Relaxed structures from a DFT study of C on Si's site next to Zn on Si's site in Si (Fd-3m)

They can include metastable forms and reference structures, such as a clean host or a free molecule. Learned potentials proposed many of the starting structures, and made any amorphous part.

A periodic cell (CSi254Zn, charge -1, net moment 1 μB), relaxed in DD-r2SCAN (8.5% exact exchange):
256
Lattice="-10.8755 10.8755 10.8755 10.8755 -10.8755 10.8755 10.8755 10.8755 -10.8755" pbc="T T T"
Si 9.605 9.6 -9.506
Si 8.167 10.874 -8.156
Si 10.852 8.149 -8.13
Si 14.946 6.798 -6.788
Si 6.801 9.517 -6.798
Si 10.9 10.841 -5.486
Si 5.429 5.429 -5.425
Si 10.866 5.439 -5.437
Si 16.31 5.438 -5.439
Si 8.152 8.152 -5.435
Si 5.441 10.874 -5.439
Si 4.068 4.071 -4.059
Si 9.507 4.078 -4.074
Si 14.951 4.078 -4.079
Si 6.791 6.795 -4.075
Si 12.237 6.811 -4.097
Si 4.08 9.514 -4.076
Si 9.523 9.522 -4.096
Si 6.833 12.238 -4.114
Si 4.082 14.96 -4.077
Si 5.375 2.706 -2.653
Si 10.872 2.719 -2.718
Si 16.31 2.72 -2.719
Si 2.706 5.408 -2.685
Si 8.142 5.431 -2.711
Si 13.588 5.445 -2.729
Si 5.43 8.147 -2.711
Si 10.871 8.157 -2.729
Si 2.72 10.875 -2.719
Si 8.16 10.87 -2.729
Si 5.458 13.593 -2.74
Si 2.719 16.322 -2.711
Si 9.513 1.36 -1.357
Si 14.954 1.358 -1.357
Si 12.235 4.082 -1.363
Si 4.071 6.784 -1.351
Si 9.51 6.796 -1.363
Si 1.36 9.516 -1.357
Si 6.795 9.514 -1.364
Si 4.09 12.237 -1.371
Si 1.358 14.956 -1.356
Si 3.98 1.362 -1.261
Si 1.353 4.036 -1.31
Si 6.779 4.071 -1.347
Si 5.41 0.008 0.032
Si 16.318 0.004 0.005
Si 8.152 2.717 0.006
Si 13.593 2.72 0
Si 5.377 5.38 0.016
Si 10.874 5.44 -0.002
Si 8.136 8.138 0
Si 2.714 8.151 0.005
Si -0.002 10.876 0
Si 5.438 10.874 -0.002
Si 10.871 10.871 -0.006
Si 2.723 13.594 -0.004
Si 0.001 16.318 0.006
Si 0.17 0.254 0.186
Si 2.464 2.548 0.186
C 1.235 1.483 1.235
Si 9.514 -1.357 1.361
Si 14.955 -1.359 1.361
Si 4.063 -1.345 1.393
Si 6.787 1.374 1.372
Si 12.233 1.36 1.362
Si 17.684 1.363 1.359
Si -1.318 4.036 1.353
Si 3.994 3.989 1.369
Si 9.515 4.083 1.361
Si 14.954 4.08 1.36
Si 1.355 6.786 1.359
Si 6.765 6.766 1.358
Si 12.235 6.801 1.358
Si -1.362 9.515 1.36
Si 4.077 9.514 1.361
Si 9.506 9.507 1.355
Si 1.358 12.236 1.362
Si 6.799 12.235 1.356
Si 4.075 14.955 1.361
Si 1.344 17.682 1.372
Zn 2.428 0.29 2.514
Si 0.173 2.545 2.464
Si 5.42 -2.701 2.737
Si 16.316 -2.718 2.722
Si 8.151 0.004 2.719
Si 13.594 -0.002 2.723
Si 5.445 2.742 2.746
Si 10.875 2.727 2.725
Si 16.318 2.719 2.716
Si -2.691 5.409 2.709
Si 2.72 5.427 2.72
Si 13.594 5.441 2.72
Si 8.168 5.455 2.723
Si -0.001 8.151 2.716
Si 5.437 8.153 2.722
Si 10.88 8.165 2.72
Si 2.72 10.875 2.723
Si 8.157 10.874 2.719
Si -0.009 13.594 2.725
Si 5.438 13.594 2.717
Si 2.714 16.318 2.719
Si 1.387 -1.344 3.972
Si 4.062 1.331 3.972
Si -1.264 1.35 3.985
Si 1.368 3.982 3.985
Si 9.516 -4.077 4.079
Si 14.954 -4.082 4.082
Si 6.796 -1.352 4.087
Si 12.235 -1.365 4.084
Si 9.514 1.364 4.079
Si 14.956 1.362 4.079
Si -4.063 4.072 4.073
Si 6.814 4.101 4.074
Si 12.233 4.093 4.091
Si -1.354 6.782 4.073
Si 4.077 6.793 4.077
Si 9.524 6.813 4.083
Si -4.078 9.513 4.082
Si 1.356 9.513 4.079
Si 6.801 9.515 4.082
Si -1.375 12.236 4.091
Si 4.084 12.234 4.084
Si 1.354 14.956 4.079
Si 6.796 14.953 4.079
Si -1.383 17.656 4.074
Si 10.875 -5.438 5.439
Si 2.694 -2.688 5.397
Si 8.156 -2.716 5.436
Si 13.593 -2.729 5.449
Si 5.406 0.025 5.397
Si 10.874 0.002 5.436
Si -2.656 2.702 5.375
Si 2.753 2.693 5.389
Si 8.154 2.728 5.439
Si 13.595 2.724 5.44
Si -5.429 5.434 5.436
Si 0.016 5.374 5.375
Si 5.442 5.442 5.44
Si -2.716 8.147 5.436
Si 2.719 8.152 5.436
Si -5.441 10.873 5.445
Si -0.005 10.874 5.44
Si 5.448 10.876 5.449
Si 2.716 13.595 5.436
Si 10.879 5.463 5.461
Si 8.165 8.165 5.45
Si -2.745 13.591 5.461
Si 1.371 1.347 6.75
Si 9.512 -6.794 6.796
Si 6.793 -4.075 6.794
Si 12.235 -4.095 6.816
Si 4.072 -1.354 6.767
Si 9.516 -1.357 6.797
Si 6.783 1.357 6.778
Si 12.235 1.361 6.797
Si -1.349 4.068 6.776
Si 4.072 4.071 6.78
Si 9.516 4.086 6.802
Si -4.08 6.798 6.802
Si 1.356 6.761 6.761
Si 6.799 6.802 6.801
Si 12.233 6.836 6.836
Si -6.802 9.52 6.807
Si -1.366 9.512 6.799
Si 4.08 9.514 6.8
Si 9.523 9.526 6.816
Si -4.117 12.236 6.836
Si 1.357 12.234 6.797
Si 6.813 12.235 6.816
Si 5.427 -2.709 8.141
Si 2.717 0.001 8.137
Si 8.148 0.005 8.147
Si 0.014 2.704 8.129
Si 5.437 2.723 8.146
Si -2.712 5.43 8.144
Si 2.723 5.434 8.146
Si 0 8.135 8.136
Si 10.864 -8.145 8.165
Si 8.151 -5.433 8.153
Si 10.874 -2.717 8.157
Si 10.875 2.722 8.158
Si 8.163 5.452 8.164
Si -5.442 8.16 8.167
Si 5.446 8.163 8.164
Si 10.888 8.218 8.223
Si -8.157 10.876 8.176
Si -2.728 10.875 8.165
Si 2.718 10.874 8.157
Si 8.186 10.887 8.191
Si 6.79 -6.792 9.513
Si 4.076 -4.072 9.508
Si 9.51 -4.072 9.513
Si 1.358 -1.357 9.504
Si 6.791 -1.357 9.508
Si -1.355 1.359 9.502
Si 4.075 1.36 9.505
Si 9.512 1.359 9.513
Si -4.077 4.082 9.511
Si 1.359 4.073 9.502
Si 6.798 4.083 9.512
Si -6.807 6.811 9.532
Si -1.364 6.795 9.511
Si 4.08 6.799 9.512
Si 9.522 6.815 9.528
Si -4.092 9.525 9.532
Si 1.357 9.504 9.505
Si 6.81 9.523 9.525
Si 9.557 -9.51 9.566
Si -9.519 9.614 9.615
Si 8.155 -8.144 10.866
Si 5.433 -5.432 10.871
Si 10.862 -5.437 10.866
Si 2.716 -2.715 10.869
Si 8.151 -2.715 10.871
Si 5.433 0.002 10.869
Si -2.716 2.718 10.868
Si 2.722 2.723 10.869
Si 8.154 2.72 10.874
Si -5.442 5.444 10.878
Si 0 5.434 10.868
Si 5.456 5.458 10.876
Si -8.166 8.184 10.907
Si -2.726 8.16 10.878
Si 2.72 8.156 10.874
Si 8.214 8.217 10.892
Si 0 10.871 10.871
Si 6.812 -4.094 12.234
Si 4.082 -1.364 12.233
Si 1.36 1.358 12.23
Si 6.793 1.359 12.233
Si -1.361 4.08 12.232
Si 4.087 4.088 12.231
Si 9.511 4.079 12.236
Si -4.09 6.808 12.241
Si 1.359 6.795 12.232
Si 6.827 6.829 12.234
Si 5.446 -2.728 13.594
Si 2.72 -0.002 13.594
Si 8.153 -0.001 13.596
Si 0 2.718 13.594
Si 5.429 2.713 13.595
Si -2.723 5.442 13.595
Si 2.719 5.436 13.594
Si 8.139 5.426 13.598
Si 0 8.156 13.592
Si 4.081 -4.079 14.958
Si 1.362 -1.355 14.958
Si -1.358 1.358 14.956
Si 4.073 1.356 14.958
Si 1.36 4.076 14.956
Si 6.781 4.069 14.959
Si 2.721 -2.716 16.321
Si 0.004 0.004 16.323
Si -2.719 2.719 16.314
Si 2.714 2.715 16.323
Si 1.355 1.363 17.691

A periodic cell (CSi254Zn, charge -2), relaxed in DD-r2SCAN (8.5% exact exchange):
256
Lattice="-10.8755 10.8755 10.8755 10.8755 -10.8755 10.8755 10.8755 10.8755 -10.8755" pbc="T T T"
Si 10.977 8.24 -8.171
Si 8.173 10.876 -8.156
Si 9.581 6.861 -6.815
Si 6.804 9.521 -6.801
Si 16.302 5.433 -5.429
Si 10.886 5.457 -5.449
Si 8.174 8.164 -5.446
Si 5.439 10.876 -5.438
Si 4.084 4.087 -4.083
Si 9.524 4.093 -4.087
Si 14.959 4.074 -4.07
Si 6.808 6.804 -4.087
Si 12.253 6.861 -4.144
Si 4.078 9.515 -4.077
Si 9.548 9.529 -4.111
Si 6.795 12.24 -4.075
Si 4.07 14.964 -4.068
Si 13.592 5.472 -2.755
Si 5.427 2.727 -2.723
Si 10.873 2.724 -2.722
Si 16.315 2.714 -2.708
Si 2.717 5.401 -2.684
Si 8.158 5.441 -2.721
Si 5.44 8.154 -2.721
Si 10.884 8.164 -2.737
Si 2.717 10.877 -2.718
Si 8.174 10.876 -2.736
Si 5.436 13.602 -2.714
Si 2.725 16.335 -2.697
Si 9.508 1.366 -1.36
Si 14.954 1.356 -1.354
Si 6.801 4.077 -1.364
Si 12.237 4.102 -1.381
Si 4.081 6.791 -1.357
Si 9.524 6.804 -1.371
Si 1.362 9.515 -1.354
Si 6.807 9.518 -1.369
Si 4.075 12.24 -1.357
Si 4.118 1.352 -1.343
Si 1.377 4.012 -1.295
Si 1.366 20.351 -1.343
Si 10.865 0.001 0.002
Si 16.316 -0.003 0.004
Si 8.16 2.727 0.01
Si 13.59 2.73 -0.01
Si 0.008 5.42 0.008
Si 5.436 5.428 0.001
Si 10.879 5.448 -0.002
Si 2.721 8.153 0.004
Si 8.158 8.154 -0.003
Si 5.443 10.877 -0.005
Si 2.717 13.604 0.002
Si -0.009 16.309 0.01
Si 0.101 -0.015 0.084
Si 5.359 -0.023 0.078
Si 2.733 2.617 0.084
Si 6.78 1.352 1.319
Si 1.366 17.689 1.319
Si 9.497 -1.357 1.363
Si 12.23 1.364 1.354
Si 17.68 1.356 1.365
Si -1.328 4.045 1.373
Si 4.08 4.059 1.357
Si 9.52 4.087 1.353
Si 14.953 4.079 1.359
Si 1.362 6.789 1.365
Si 6.794 6.791 1.356
Si 12.237 6.803 1.359
Si -1.361 9.516 1.359
Si 4.08 9.517 1.357
Si 9.515 9.515 1.36
Si 1.354 12.239 1.354
Si 6.794 12.24 1.362
Si 4.074 14.971 1.363
Si -1.342 20.389 1.357
Zn 3.841 -1.123 1.596
Si 1.548 1.17 1.608
Si 10.865 -2.717 2.72
Si 16.316 -2.716 2.717
Si 5.359 -2.641 2.696
Si 8.121 -0.004 2.715
Si 13.59 -0.001 2.718
Si 5.353 2.617 2.704
Si 0.051 2.667 2.716
Si 10.867 2.717 2.719
Si 16.315 2.718 2.719
Si -2.702 5.42 2.72
Si 2.717 5.42 2.72
Si 8.121 5.401 2.72
Si 13.593 5.438 2.721
Si 10.863 8.146 2.723
Si 0 8.154 2.719
Si 5.434 8.153 2.717
Si -2.721 10.876 2.721
Si 2.719 10.879 2.718
Si 8.155 10.877 2.72
Si 0.001 13.602 2.719
Si 5.435 13.604 2.72
Si -2.684 16.348 2.72
Si 2.722 16.348 2.715
C 2.592 0.126 2.845
Si 1.548 -1.111 3.889
Si 3.829 1.17 3.889
Si 4.118 -4.062 4.071
Si 9.508 -4.079 4.085
Si 14.954 -4.073 4.075
Si 6.78 -1.4 4.071
Si 12.23 -1.365 4.083
Si 9.498 1.347 4.066
Si -1.352 1.368 4.087
Si 14.951 1.36 4.079
Si 6.732 4.012 4.06
Si -4.081 4.081 4.084
Si 1.35 4.069 4.087
Si 12.229 4.076 4.078
Si -1.363 6.799 4.084
Si 4.072 6.789 4.075
Si 9.492 6.775 4.076
Si -4.081 9.518 4.084
Si 1.358 9.517 4.079
Si 6.791 9.515 4.075
Si 12.229 9.51 4.083
Si -1.358 12.24 4.078
Si 4.083 12.239 4.083
Si -4.058 14.977 4.076
Si 1.371 14.971 4.066
Si 2.733 -2.636 5.336
Si 5.353 -0.015 5.336
Si 10.873 -5.441 5.444
Si 16.315 -5.427 5.433
Si 8.16 -2.709 5.446
Si 13.59 -2.729 5.449
Si 0.051 -0.003 5.386
Si 10.867 0 5.436
Si -2.721 2.721 5.44
Si 2.721 2.667 5.386
Si 8.136 2.707 5.426
Si 13.594 2.723 5.442
Si -5.439 5.442 5.446
Si -0.003 5.438 5.44
Si 5.43 5.42 5.429
Si 10.869 5.435 5.44
Si -2.725 8.157 5.446
Si 2.718 8.154 5.437
Si 8.145 8.154 5.433
Si -5.441 10.876 5.448
Si -0.005 10.875 5.442
Si 5.447 10.879 5.449
Si -2.717 13.6 5.44
Si 2.718 13.602 5.436
Si 6.732 1.341 6.732
Si 9.524 -6.806 6.812
Si 6.801 -4.083 6.796
Si 12.237 -4.1 6.821
Si 4.08 -1.362 6.779
Si 9.52 -1.366 6.806
Si 1.35 1.368 6.789
Si 12.229 1.359 6.795
Si 4.064 4.045 6.765
Si -1.367 4.085 6.804
Si 9.5 4.069 6.788
Si -4.091 6.809 6.814
Si 1.353 6.799 6.801
Si 6.789 6.785 6.789
Si 12.227 6.796 6.804
Si -6.801 9.519 6.815
Si -1.371 9.523 6.808
Si 4.078 9.516 6.798
Si 9.507 9.51 6.793
Si -4.078 12.241 6.804
Si 1.359 12.24 6.795
Si 6.818 12.232 6.821
Si 5.436 -2.719 8.148
Si 2.717 0.001 8.139
Si 8.121 0.001 8.121
Si 5.43 2.71 8.139
Si 2.717 5.42 8.139
Si 10.886 -8.168 8.177
Si 8.158 -5.44 8.16
Si 10.879 -2.722 8.167
Si -0.003 2.721 8.158
Si 10.869 2.721 8.154
Si -2.726 5.444 8.163
Si 8.153 5.435 8.155
Si -5.446 8.164 8.187
Si -0.009 8.157 8.162
Si 5.439 8.153 8.154
Si 10.866 8.167 8.153
Si -8.154 10.871 8.192
Si -2.741 10.868 8.179
Si 2.716 10.876 8.158
Si 8.192 10.876 8.192
Si 6.808 -6.806 9.524
Si 4.081 -4.077 9.51
Si 9.524 -4.09 9.524
Si 1.362 -1.355 9.508
Si 6.794 -1.363 9.51
Si -1.363 1.364 9.518
Si 4.072 1.356 9.508
Si 9.492 1.357 9.495
Si -4.091 4.095 9.529
Si 1.353 4.081 9.518
Si 6.789 4.07 9.505
Si 12.227 4.085 9.516
Si -1.377 6.809 9.529
Si 4.076 6.787 9.506
Si 9.517 6.793 9.512
Si 1.353 9.518 9.518
Si 6.803 9.513 9.518
Si 9.581 -9.535 9.58
Si -6.833 6.845 9.564
Si -4.127 9.551 9.564
Si 8.174 -8.166 10.883
Si 5.44 -5.441 10.874
Si 2.72 -2.716 10.872
Si 8.158 -2.723 10.874
Si 0 0 10.874
Si 5.434 -0.003 10.872
Si 10.863 0.003 10.865
Si -2.725 2.727 10.876
Si 2.718 2.718 10.874
Si 8.145 2.714 10.873
Si -0.009 5.442 10.876
Si 5.439 5.435 10.872
Si -5.446 5.468 10.883
Si -2.75 8.164 10.883
Si 2.716 8.151 10.87
Si 8.165 8.157 10.876
Si -8.135 8.234 10.954
Si 6.806 -4.089 12.237
Si 4.08 -1.362 12.236
Si 1.358 1.36 12.237
Si 6.791 1.356 12.234
Si -1.371 4.089 12.243
Si 4.078 4.079 12.235
Si 9.507 4.074 12.229
Si 1.353 6.799 12.238
Si 6.803 6.799 12.232
Si 4.076 9.513 12.233
Si -4.127 6.845 12.271
Si 5.442 -2.725 13.597
Si 2.719 -0.001 13.598
Si -0.005 2.723 13.594
Si 5.447 2.73 13.598
Si 2.716 5.439 13.596
Si -2.742 5.459 13.588
Si 4.075 -4.077 14.96
Si -1.358 1.359 14.959
Si 4.083 1.364 14.959
Si -4.078 4.085 14.961
Si 1.359 4.076 14.959
Si 2.717 -2.717 16.324
Si 0.001 0 16.321
Si -2.717 2.721 16.319
Si 2.718 2.717 16.321
Si 1.371 1.347 17.69

A periodic cell (CSi254Zn, net moment 2 μB), relaxed in r2SCAN:
256
Lattice="-10.8885 10.8885 10.8885 10.8885 -10.8885 10.8885 10.8885 10.8885 -10.8885" pbc="T T T"
Si 9.555 9.542 -9.526
Si 10.986 8.254 -8.164
Si 8.177 10.891 -8.168
Si 9.586 6.863 -6.816
Si 6.811 9.529 -6.807
Si 8.184 8.174 -5.452
Si 5.45 5.447 -5.441
Si 16.337 5.436 -5.438
Si 10.896 5.458 -5.449
Si 5.447 10.888 -5.444
Si 4.083 4.08 -4.077
Si 9.531 4.092 -4.087
Si 14.97 4.081 -4.082
Si 6.816 6.81 -4.087
Si 12.259 6.835 -4.112
Si 4.084 9.526 -4.082
Si 9.586 9.539 -4.141
Si 6.812 12.249 -4.086
Si 4.081 14.991 -4.062
Si 8.202 10.886 -2.755
Si 5.438 2.72 -2.711
Si 10.886 2.725 -2.723
Si 16.33 2.721 -2.72
Si 2.72 5.436 -2.713
Si 8.167 5.445 -2.723
Si 13.61 5.461 -2.738
Si 5.449 8.164 -2.724
Si 10.896 8.172 -2.736
Si 2.723 10.889 -2.721
Si 5.448 13.615 -2.72
Si 2.724 16.366 -2.686
Si 9.523 1.362 -1.359
Si 14.971 1.359 -1.359
Si 6.804 4.081 -1.358
Si 12.249 4.093 -1.371
Si 17.69 4.083 -1.361
Si 4.083 6.8 -1.357
Si 9.531 6.81 -1.369
Si 14.97 6.804 -1.359
Si 1.362 9.527 -1.359
Si 6.825 9.528 -1.38
Si 4.086 12.25 -1.361
Si 1.359 14.975 -1.359
Si 4.067 1.36 -1.332
Si 1.353 4.065 -1.342
Si 0.022 0.035 0.024
Si 10.885 -0.001 0.001
Si 16.332 -0.002 0.002
Si 2.686 2.699 0.024
Si 8.162 2.718 0.004
Si 13.608 2.727 -0.005
Si 19.049 2.724 -0.002
Si 5.438 5.433 0.003
Si 10.886 5.446 -0.002
Si 16.33 5.443 0.002
Si 2.723 8.166 0.002
Si 8.167 8.162 -0.004
Si 5.456 10.887 -0.011
Si 2.722 13.613 0.001
Si 0.003 16.336 0.004
Si 5.356 -0.002 0.099
Si 9.522 -1.359 1.364
Si 6.796 1.36 1.363
Si 12.249 1.363 1.359
Si 17.696 1.359 1.363
Si -1.344 4.065 1.355
Si 4.067 4.054 1.363
Si 9.523 4.082 1.36
Si 14.971 4.082 1.364
Si 1.361 6.802 1.363
Si 6.801 6.798 1.362
Si 12.247 6.804 1.362
Si -1.361 9.527 1.364
Si 4.089 9.528 1.358
Si 9.526 9.524 1.361
Si 1.358 12.249 1.359
Si 6.805 12.25 1.36
Si -1.361 14.975 1.36
Si 4.08 14.976 1.364
Si 1.361 17.702 1.363
Si 3.915 -1.194 1.619
Zn 1.638 1.083 1.639
Si 5.404 -2.683 2.736
Si 10.887 -2.721 2.721
Si 16.336 -2.722 2.723
Si 8.155 -0.004 2.727
Si 13.611 0 2.722
Si 5.355 2.624 2.724
Si 0.022 2.699 2.687
Si 10.885 2.722 2.724
Si 16.332 2.72 2.725
Si -2.715 5.436 2.721
Si 2.719 5.433 2.72
Si 8.132 5.408 2.725
Si 13.609 5.444 2.724
Si 0.001 8.166 2.725
Si 5.443 8.162 2.723
Si 10.876 8.154 2.724
Si -2.723 10.89 2.724
Si 2.721 10.887 2.722
Si 8.166 10.887 2.722
Si -0.001 13.613 2.724
Si 5.442 13.611 2.721
Si 2.725 16.343 2.727
Si -2.687 16.366 2.725
C 2.841 -0.119 2.842
Si 1.617 -1.194 3.916
Si 3.915 1.104 3.916
Si 4.095 -4.086 4.097
Si 9.528 -4.084 4.083
Si 14.973 -4.084 4.085
Si 6.807 -1.374 4.097
Si 12.248 -1.362 4.084
Si -1.333 1.36 4.069
Si 9.522 1.358 4.082
Si 14.97 1.365 4.09
Si 6.746 4.023 4.072
Si -4.079 4.08 4.084
Si 1.361 4.054 4.069
Si 12.248 4.084 4.087
Si -1.359 6.8 4.084
Si 4.08 6.798 4.082
Si 9.507 6.784 4.083
Si -4.083 9.526 4.086
Si 1.356 9.528 4.091
Si 6.805 9.525 4.085
Si 12.244 9.521 4.083
Si 4.083 12.25 4.084
Si -1.363 12.25 4.087
Si -4.063 14.991 4.083
Si 1.363 14.976 4.081
Si 2.734 -2.683 5.405
Si 13.611 -2.724 5.447
Si 0.097 -0.002 5.357
Si 5.404 -0.013 5.405
Si 10.887 0.002 5.444
Si 2.723 2.624 5.357
Si -2.712 2.72 5.439
Si 8.151 2.714 5.439
Si 0.002 5.433 5.439
Si 5.435 5.425 5.437
Si 10.883 5.443 5.449
Si 2.721 8.162 5.445
Si 8.163 8.16 5.447
Si -5.445 10.888 5.449
Si 5.445 10.887 5.447
Si -2.722 13.615 5.449
Si 2.719 13.611 5.444
Si 8.173 -2.728 5.45
Si 13.611 2.733 5.457
Si -5.443 5.446 5.451
Si -2.725 8.164 5.451
Si -0.012 10.887 5.458
Si 4.07 4.023 6.748
Si 9.526 -6.805 6.803
Si 6.808 -4.087 6.81
Si 12.248 -4.088 6.811
Si 4.095 -1.374 6.808
Si 9.528 -1.361 6.807
Si 1.361 1.36 6.797
Si 6.775 1.351 6.776
Si 12.248 1.362 6.807
Si -1.36 4.081 6.806
Si 9.518 4.078 6.801
Si -4.089 6.81 6.817
Si 1.361 6.798 6.803
Si 6.799 6.794 6.801
Si 12.249 6.808 6.813
Si -6.809 9.529 6.813
Si -1.382 9.528 6.827
Si 4.084 9.525 6.807
Si 9.53 9.527 6.811
Si -4.088 12.249 6.813
Si 1.359 12.25 6.807
Si 6.809 12.25 6.811
Si 2.724 5.408 8.133
Si 10.885 -8.164 8.163
Si 8.167 -5.446 8.169
Si 5.449 -2.727 8.175
Si 10.889 -2.72 8.168
Si 2.725 -0.004 8.157
Si 8.149 0 8.15
Si 0.003 2.718 8.164
Si 5.437 2.714 8.153
Si 10.884 2.724 8.165
Si -2.724 5.445 8.169
Si 8.164 5.443 8.166
Si -5.454 8.174 8.186
Si -0.006 8.162 8.168
Si 5.445 8.16 8.165
Si 10.89 8.172 8.178
Si -8.17 10.891 8.178
Si -2.757 10.886 8.203
Si 2.72 10.887 8.167
Si 8.173 10.889 8.175
Si 9.545 -9.521 9.546
Si 9.526 -4.081 9.528
Si 1.363 -1.359 9.523
Si 6.805 -1.361 9.53
Si -1.361 1.362 9.525
Si 4.08 1.358 9.523
Si 9.516 1.36 9.518
Si -4.089 4.092 9.533
Si 1.359 4.082 9.525
Si 6.8 4.078 9.519
Si -1.371 6.81 9.533
Si 4.081 6.784 9.509
Si 9.529 6.805 9.53
Si 1.36 9.524 9.527
Si 6.81 9.527 9.531
Si -6.818 6.863 9.588
Si -9.527 9.542 9.557
Si -4.142 9.539 9.588
Si 10.885 -5.44 10.887
Si 2.719 -2.721 10.889
Si 8.167 -2.72 10.891
Si -0.001 -0.001 10.886
Si 5.442 0.002 10.889
Si 10.882 0.001 10.884
Si -2.725 2.725 10.888
Si 2.722 2.722 10.886
Si 8.163 2.724 10.886
Si -0.004 5.446 10.888
Si 5.448 5.443 10.884
Si -5.451 5.458 10.897
Si -2.737 8.172 10.897
Si 2.723 8.153 10.878
Si 8.176 8.172 10.891
Si -8.166 8.254 10.987
Si 6.809 -4.088 12.249
Si 4.083 -1.362 12.25
Si 6.805 1.362 12.25
Si 4.086 4.084 12.25
Si 1.36 6.804 12.249
Si 4.082 9.52 12.246
Si 1.358 1.363 12.25
Si -1.372 4.093 12.251
Si -4.114 6.835 12.26
Si 6.812 6.808 12.251
Si 5.445 -2.724 13.612
Si 2.721 0 13.612
Si -0.006 2.727 13.61
Si 5.456 2.733 13.613
Si 2.723 5.444 13.61
Si -2.74 5.461 13.611
Si 4.084 -4.085 14.974
Si -1.361 1.359 14.972
Si 4.089 1.365 14.972
Si -4.083 4.081 14.972
Si 1.362 4.082 14.972
Si 2.721 -2.722 16.337
Si 0.001 -0.002 16.334
Si -2.722 2.721 16.331
Si 2.723 2.72 16.334
Si 0 5.443 16.332
Si 1.361 1.359 17.698
